DFT results

non-crystalline SnInZnOx (Sn:In:Zn = 44:39:17) by r²SCAN (remark: a learned potential made the glass) → static dielectric constant ε0 16.4
non-crystalline aluminum magnesium oxynitride (Al0.53Mg0.47O1.102N0.109) by r²SCAN+rVV10 (remark: a learned potential made the glass) → mass density (ρ) 2.962 g/cc, Young's modulus E 132 GPa, cation coordination number (mean) 4.42, average bond length 1.913 Å, formation energy E_f -2.89 eV per atom